| compound | space group | case | functional | remark | result |
|---|---|---|---|---|---|
| solid Ta(C8H16N2)(C5Me5)(NHtBu) (C8H16N2 has SMILES C=C([N-]C(C)C)[N-]C(C)C) | - | molecular crystal, space group P21/c, 4 formula units per primitive cell | rev-vdW-DF2 | - | mean Ta-N bond length 2.038 Å; mean Ta-C bond length 2.440 Å; shortest intermolecular C···H distance 2.64 Å; minimum intermolecular H–H distance 2.25 Å; minimum intermolecular C–C distance 3.47 Å |
| Bi adatom on Rh(111) | - | - | GGA-PBEsol | - | distance to the closest Rh atom at the transition state for the easiest surface hop 2.59 Å; vertical distance above the clean surface's outermost atom at the saddle of the minimum-barrier hop 2.16 Å; net Bader charge at the saddle point of the lowest-energy hopping path 0.47 e; abs(μ_spin) on the adatom (Hirshfeld, easiest-hop saddle) 0.00 Bohr magnetons |
| amorphous mixed oxide of indium, gallium and zinc in the atomic proportions 3:2:1 | - | Ga atom (bonded to 4 O at 1.83 to 1.89 Å), defect-free, quenched sample 3 | r²SCAN | such values missed their lab check; a learned potential made the glass | ⁷¹Ga NMR quadrupolar coupling parameter C_Q -16.8 MHz; electric-field-gradient (EFG) asymmetry η 0.83 |
| adsorbate-free NiAl(110) | - | ordered monolayer of the alcohol C18H38O (R-OH → RO* + ½ H2, R = octadecyl), 3.46 molecules per nm², 2 per cell | rev-vdW-DF2 | this kind of calculation missed its lab check; such tilts were far too large | average chain tilt angle with respect to the surface normal 51.5 deg |
| pristine GaAs (110) facet | - | Ta atom (bonded to 5 N, and to As of the surface) of intact adsorbed Ta(NMe2)5, coverage 0.74 per nm² | HSE06 ΔSCF on r2SCAN+rVV10 geometries | not checked against measurements; less sure for a transition metal in a compound | Ta 4f7/2 BE shift referenced to Ta bonded to 5 N in the free pentakis(dimethylamino)tantalum molecule 0.27 eV |
| aqueous reaction Sc(OH)2(H2O)-OSi(OH)3 + F⁻ (Sc–O cleavage, Sc silicate cluster model) | - | 3 further explicit waters, etchant at 1 mol/L, an alternative to the lowest path found, a path on which the metal first binds the new group | PBE0-D3(BJ)/SMD//B3LYP-D4 | this method missed its lab check; the metal has fewer neighbors than in many solids, so may react far more easily than its film; the metal may hold too few waters; ωB97M-V's barriers on metals are below measured ones; forms with a further bridge, which can be much lower, were left out | ΔG‡(25 °C, largest rise from reactants or any earlier minimum) 42.1 kJ mol⁻¹ |
| monoclinic HfO2 | P21/c | Ba on Hf's site next to F on O's site, on the O site with 3 Hf neighbours at a mean 2.08 Å, net spin 1 μB at charge 0 and 0 μB at charge -1 | DD-r2SCAN | one charge is never the lowest (negative U) | configuration-coordinate difference ΔQ between the q = 0 and q = -1 equilibrium geometries 5.13 amu^½ Å; max. atomic displacement, 0/-1 0.32 Å |
| SiO2 | - | recoiling Si atom, α-quartz structure, bonded to 4 O, 180-atom cell at 0 K, kicked along [0.27 -1 0.73 -0.64], 49° from pointing at a bonded neighbour, on a line that passes 1.2 Å from the O atom 3.3 Å ahead | r2SCAN molecular dynamics | - | maximum kinetic energy of any atom other than the PKA at a recoil energy of 11.9 eV 1.8 eV; maximum kinetic energy of any atom other than the PKA at a recoil energy of 14.3 eV 2.2 eV; maximum kinetic energy of any atom other than the PKA at a recoil energy of 17.2 eV 2.5 eV; maximum kinetic energy of any atom other than the PKA at a recoil energy of 20.6 eV 3.3 eV; maximum kinetic energy of any atom other than the PKA at a recoil energy of 24.8 eV 1.8 eV; maximum kinetic energy of any atom other than the PKA at a recoil energy of 29.7 eV 1.9 eV |
| cleavage of Si3H8* into SiH3SiH2SiH2* + H* on a Mo3Si(110) slab terminated by Si and pre-covered by 3.7 N(CH3)2 per nm² | - | 1.35 nm² cell | harmonic transition-state theory on rev-vdW-DF2 | this method missed its lab check on clean surfaces' barriers; the layer rearranges into a higher form than its reference, and a lower one may exist; an adsorbate has partly split; the search may have missed a lower arrangement of the layer | log10(k1/s⁻¹), forward step, T = 200 °C 10.1; log10(k1/s⁻¹), forward step, T = 300 °C 10.5; log10(k1/s⁻¹), forward step, T = 400 °C 10.8 |
| C on O's site with added H near the interface of amorphous HfO2 on amorphous InGaZnO4 | - | 0.9 Å into the amorphous InGaZnO4 from interface 1 | HISS | one site in one model; includes a wider rearrangement of the stack; an unsure charge correction; not checked against measurements | energy released on binding a free H atom, with the defect in charge state +4 both before and after 1.19 eV; energy released on binding a free H atom, with the defect in charge state +3 both before and after 3.52 eV; binding energy Eb referenced to an isolated H atom, positive for a bound state, for the Fermi level at the conduction band minimum of amorphous InGaZnO4 2.08 eV |
| NbB2 | P6/mmm, hexagonal | magnesium on the niobium site (MgNb) | optB86b-vdW on r2SCAN geometries | not checked against measurements | defect formation energy of dissolved Mg, chemical potentials fixed by bulk Mg and bulk Nb 0.92 eV |
| Sb2Te3 | R-3m, rhombohedral | tetradymite structure, in tension along [2-1-10], other stresses relaxed | r2SCAN+rVV10 | - | gap between the layers (at 0% tensile strain) 2.976 Å; gap between the layers (at 1% tensile strain) 2.965 Å; gap between the layers (at 2.5% tensile strain) 2.937 Å; gap between the layers (at 5% tensile strain) 2.875 Å |
| MgZnSe2 | P-4m2, tetragonal | antimony on the selenium site (SbSe), an ordered alloy | HSE | a charge may not be stable; the host's gap may be too narrow; not checked against measurements | (+3/+2) thermodynamic transition level above the valence band edge 0.35 eV; (+3/+2) thermodynamic transition level below the conduction band edge 2.59 eV; (+2/+1) thermodynamic transition level above the valence band edge 0.39 eV; (+2/+1) thermodynamic transition level below the conduction band edge 2.55 eV |
| COOH on CH2CHCH2-precovered Ir(111) (2.9 CH2CHCH2/nm²) | - | 1.03 nm² cell | optB88-vdW//rev-vdW-DF2 | the same calculation in rev-vdW-DF2 missed its lab check on clean surfaces | ΔEf (vs. H2O(g), CH4(g), H2(g)) 1.04 eV; change in adsorption energy relative to the clean surface (positive = weaker binding) 0.06 eV |
| 4H-SiC | P63mc, hexagonal | boron-chlorine pair (BC–ClC), 4H polytype, charge -1, spin 1/2, on the hexagonal site of C and the quasi-cubic site of C, about C1 symmetry, nucleus: Si with 4 C at 1.88 to 1.90 Å and 1 Si at 2.65 Å, 2.65 Å from the atom with the most spin | r2SCAN on HSE06 geometries | - | net spin within the atom's Voronoi cell 0.056 electrons |
| gas-phase protolysis Pt(MeCp)(CH3)3 + HBr → Pt(MeCp)(CH3)2Br + CH4 | - | - | ωB97X-D3(BJ) | - | S(TS) − ΣS(isolated starting reactants) at 298 K and 1 bar for step 1 of 2 on the singlet path -163.3 J/(mol K); ΔE_ZPE (separated reactants → transition state of singlet step 1 of 2) 4.1 kJ mol⁻¹ |
| monoclinic ZrO2 (P21/c) alloyed with Sn at 6.25% of the metal sites | - | clamped to the polar phase's (001) plane at +2% biaxial strain, in its own lowest orientation, one quasi-random Zr30Sn2O64 cell | DFT-LDA | not checked against measurements | shortest lattice parameter of the pseudocubic cell 5.106 Å; bpc (apc ≤ bpc ≤ cpc) 5.114 Å; longest cell edge in the pseudocubic setting 5.321 Å |
| amorphous Al3O3N | - | reaction Al-O + NH3 → Al-NH2 + H-O of one molecule with one Al-O bond, at one 1.98 Å bond picked for a low transition state, with the attacked Al bonded to 4 O and 1 N, and the leaving O to 3 Al at angles of 89° and 138° to the bond | rev-vdW-DF2 on r2SCAN+rVV10 geometries | barely checked against measurements; a learned potential made the glass; other bonds change too; probably about 0.2 eV too low, to judge by coupled cluster on molecules; the search is unsure in glasses with a metal; includes the molecule's move from another atom, where it may react more easily; the attacked bond doesn't fully break; a higher saddle may lie on the way | activation energy Ea from the lowest-energy pre-reaction state at the bond 0.63 eV |
| the intermediate in the aqueous cleavage of the In-N bond of In(OH)2(H2O)-NH2 (a cluster model of InN) by HBr | - | 3 further explicit waters, etchant at 1 mol/L, its parts already together, a path on which the metal first binds the new group; at this point: with the bond whole and a new group other than water on the metal | ωB97M-V/SMD//B3LYP-D4 | - | WBI of the In–N bond to the leaving group 0.32 |
| gas-phase abstraction Ir(EtCp)(CO)2 + H → Ir(cyclo[C(CHCH3)CHCHCHCH])(CO)2 + H2 | - | - | transition-state theory with Eckart tunneling on PBE0-D3(BJ)//ωB97X-D3(BJ) | not checked against measurements | log10 of the high-pressure-limit rate constant (cm³ molecule⁻¹ s⁻¹) at 100 °C -12.5; log10 of the high-pressure-limit rate constant (cm³ molecule⁻¹ s⁻¹) at 200 °C -12.2; log10 of the high-pressure-limit rate constant (cm³ molecule⁻¹ s⁻¹) at 300 °C -11.9; log10 of the high-pressure-limit rate constant (cm³ molecule⁻¹ s⁻¹) at 400 °C -11.7 |
| gaseous MoO2(iPr-amd) | - | name: (N,N'-diisopropylacetamidinato)dioxomolybdenum | ωB97M-V//ωB97X-D3(BJ) | not checked against measurements | EA (adiabatic) 1.18 eV |
| amorphous mixed oxide of indium, gallium and zinc in the atomic proportions 5:1:6 | - | Ga atom (bonded to 4 O; 3.14 Å from the defect) at interstitial H (charge -1; as H on metal; nearest metals In at 1.8 Å, Ga at 2.2 Å, Zn at 2.6 Å, Zn at 2.7 Å and Ga at 2.9 Å) | r²SCAN | such values missed their lab check; a learned potential made the glass; usually not the lowest form at this charge; the sign means little, as η is near 1 | ⁷¹Ga NMR quadrupolar coupling parameter C_Q 22.7 MHz; electric-field-gradient (EFG) asymmetry η 0.97 |
| unmodified gold (111) | - | ordered monolayer of the carboxylic acid C7H6O2 (R-COOH → RCOO* + ½ H2, R = phenyl), 4.58 molecules per nm², 2 per cell | r2SCAN+rVV10 on rev-vdW-DF2 geometries | this kind of calculation missed its lab check; such changes were mostly too negative; without the herringbone reconstruction | ΔΦ -0.96 eV |
| diamond-cubic Ge | Fd-3m | Bi on Ge's site next to interstitial O, net spin 1 μB at charge 0 and 0 μB at charge -1 | DD-r2SCAN | one charge is never the lowest (negative U); the pair isn't bound at some charges | (0/−1) thermodynamic transition level above the valence band edge 0.34 eV; (0/−1) thermodynamic transition level below the conduction band edge 0.37 eV |
| Ni interstitial in a-SrTiO3 | - | charge +2, mean over cells | r²SCAN | a learned potential made the glass | QTAIM charge of Ni at the transition state of migration 1.17 e; total magnetization at the diffusion saddle point 2 Bohr magnetons; distance between Ni and the closest neighboring atom in the activated state of migration 1.88 Å; host strain energy at the saddle point of the hop 3.49 eV |
| monoclinic ZrO2 | - | chlorine-vacancy pair (ClO–VO), charge 0, spin 1/2, on the O site with 3 Zr at a mean 2.09 Å and the O site with 3 Zr at a mean 2.09 Å, about C1 symmetry, nucleus: Zr with 6 O at 2.03 to 2.32 Å and 1 Cl at 2.47 Å, 4.59 Å from the atom with the most spin | r2SCAN on HSE06 geometries | - | net spin within the atom's Voronoi cell 0.008 electrons |
| H3PO4-assisted aqueous reaction Si(NH2)(OH)2-OSiH3 + H2O (Si–O cleavage, Si oxynitride cluster model) | - | 3 further explicit waters, etchant at 1 mol/L, associative path | ωB97M-V/C-PCM//B3LYP-D4 | this method missed its lab check; the change with temperature is unreliable; probably overstates the barrier, as another protonated group would leave first; rough, as its top isn't a saddle | decadic logarithm of the Eyring–Polanyi rate per bond in s⁻¹ at 80 °C with etchant at 1 mol dm⁻³ 2.9; decadic logarithm of the Eyring–Polanyi rate per bond in s⁻¹ at 160 °C with etchant at 1 mol dm⁻³ 4.3 |
| Re_3 on Mo(110)-(2×1)-O (0.5 ML, threefold hollow sites) | - | lowest form found, including any reaction with the surface | GGA-PBEsol | the same calculation in r2SCAN+rVV10 missed its lab check; it reacts with the surface, and a lower structure may well be missing | average adatom–adatom binding energy per atom of the cluster, isolated-adatom reference (positive = attractive) 1.36 eV; E/atom above the bulk metal 1.73 eV; cohesive energy per atom of the adsorbed cluster, including its bonding to the surface, vs. free atoms (positive = bound) 7.06 eV |
| bare AlN(10-10) | - | Co atom (bonded to 7 C, and to Al of the surface) of intact adsorbed CoCp(CO)2, coverage 1.08 per nm² | r2SCAN+rVV10 | - | min. Co-C bond distance 1.66 Å; Co-C bond length (max) 2.11 Å; adsorbate–surface Co–Al bond length 2.73 Å; vertical position with respect to the top non-H surface atom prior to adsorption 2.3 Å |
| β-Ga2O3 | C2/m | Be on Ga's site, charge 0, spin 1/2, on the Ga site with 4 O at a mean 1.84 Å, about Cs symmetry, nucleus: O with 1 Be at 1.60 Å and 2 Ga at 1.83 to 1.94 Å, 2.69 Å from the atom with the most spin, mean of 2 alike | HSE | - | PAW-sphere p spin population of the atom 0.019 electrons |
| corundum (Al2O3) | - | vanadium on the aluminum site, charge -1, spin 3/2, about C3 symmetry, nucleus: Al with 6 O at 1.84 to 2.01 Å, 2.78 Å from the atom with the most spin, mean of 3 alike | PBEsol on HSE06 geometries | the isotropic part lacks core polarization | ²⁷Al Fermi contact coupling A_iso 2.33 MHz; b(²⁷Al) = (A∥ − A_iso)/2 0.85 MHz |
| an extra Zn atom in amorphous Ta50C25N25 | - | relaxed from the largest voids, mean over sites | r²SCAN | a learned potential made the glass | QB(Zn) at the TS of the lowest-Ea hop 0.18 e; Bader volume of Zn at the transition state of the easiest hop 13.3 Å³; magnetic moment of Zn at the saddle point of the lowest-barrier hop 0 Bohr magnetons; dNN(Zn) at the saddle point of the lowest-barrier hop 2.04 Å |